r2SCAN ΔSCF on r2SCAN+rVV10 geometries predicts that a surface W atom (bonded to 10 W, and to N and Zr of the adsorbate; 0.1 Å above the adsorbate-free surface's top heavy atom) beside intact adsorbed ZrCp(NMe2)3 on bare W(110) (coverage 0.88 per nm²) (remark: its lab check passed, but had no case like this; partly dissociated, with a bond stretched by over 18%) has a binding energy of the W 4f7/2 photoemission line (zero at the Fermi level, calibrated using one measured line) of 31.15 eV, a W 4f7/2 core-level shift with respect to the substrate line of -0.24 eV, a W 4f7/2 BE shift from the substrate line (initial-state part only) of -0.12 eV and a W 4f7/2 core-level shift from the substrate line (final-state part only) of -0.12 eV.